4H-silicon carbide, C-site Ti, 4H, Ti on the C(h) site, off-center (interstitial–vacancy-like), q = +1, 1 unpaired electron, 1×10²⁰ cm⁻³, no free-carrier scattering; r²SCAN + T-matrix and Boltzmann transport (remark: this method missed its lab check on dopants that give free carriers; the defect's scattering is probably a little low; leaves out scattering by the defect's spin or reorientation); ⟨τph-def⁻¹⟩ at 2 THz 0.61 ns⁻¹; ⟨τph-def⁻¹⟩ at 3 THz 3.9 ns⁻¹; ⟨τph-def⁻¹⟩ at 4 THz 23 ns⁻¹; ⟨τph-def⁻¹⟩ at 6 THz 130 ns⁻¹; ⟨τph-def⁻¹⟩ at 8 THz 240 ns⁻¹; ⟨τph-def⁻¹⟩ at 12 THz 190 ns⁻¹